GaSbSeTe2 in No. 12 by r2SCAN+rVV10 -> enthalpy of formation -0.28 eV/atom
La3Sb2Te in No. 164 by PBEsol -> enthalpy of formation -1.40 eV/atom
Ca3Al4Sn2 in P-62m by SCAN+rVV10 -> enthalpy of formation -0.46 eV/atom
Ca2MgS3 in No. 71 by r2SCAN -> enthalpy of formation -2.16 eV/atom